Computed values

Crystal & Symmetry & System & Functional & Threshold energy for strong absorption (10 per micrometer) [eV] & Reflectance at 589 nm [%] & n at 589 nm & Optical constant k at λ = 589 nm & n at 193 nm & Optical constant k at λ = 193 nm \\
\hline
CuHg$_{2}$AlTe$_{4}$ & Pmn2$_{1}$, #31 & - & HSE06 & 2.270 & 31.39 & 3.520 & 0.303 & 1.827 & 2.281 \\
Rb$_{2}$LiRhF$_{6}$ & Fm$\bar{3}$m, #225 & - & r2SCANh & 6.808 & 5.234 & 1.593 & 0.000 & 1.939 & 0.000 \\
MgY$_{2}$HfO$_{6}$ & R3, #146 & - & HSE06 & 6.770 & 10.87 & 1.984 & 0.000 & 2.533 & 0.004 \\
Ga$_{7}$N$_{2}$P$_{5}$ & I$\bar{4}$m2, #119 & - & r2SCAN & 2.354 & 29.78 & 3.373 & 0.302 & 1.810 & 2.894 \\
fergusonite LuNbO4 & C2/c & +4.5% biaxial strain in the (001) plane & HSE06 & 5.902 & 13.31 & 2.149 & 0.000 & 3.165 & 0.723 \\
Mg2Zn2S2TeSe & Pm & - & r2SCAN & 3.829 & 18.25 & 2.492 & 0.015 & 2.413 & 1.824 \\
Ca$_{5}$BiPO$_{2}$ & Cm, #8 & - & HSEsol & 2.500 & 27.05 & 3.155 & 0.187 & 1.482 & 1.599 \\
Au2ZnSiS3Se & Cm & - & GW (G₀W₀@HSE06) & 3.129 & 22.33 & 2.792 & 0.000 & 2.206 & 1.723 \\